DFT results

Task: estimate the r2SCAN result for an O atom (bonded to 2 In, 1 Ga and 1 Zn; 3.36 Å from the defect) at interstitial H (charge -1; as a hydroxyl; nearest metals Zn at 2.3 Å, Ga at 2.5 Å, Zn at 2.8 Å, Ga at 2.9 Å and Ga at 3.2 Å) in amorphous InGaZnO4 (remark: not checked against measurements; a learned potential made the glass; it may ionize in a larger cell; metals trap two of the electrons, and in HSE06 such forms are almost never as stable as charge +1; includes a lasting rearrangement of the glass; without the cell's charged background, about 0.2 eV higher per unit of positive charge; with the core hole its sign may differ).
Answer: initial-state oxygen 1s core-electron binding energy minus its mean value in the film without defects -0.06 eV and defect-induced initial-state shift in the O 1s binding energy of the same atom -0.11 eV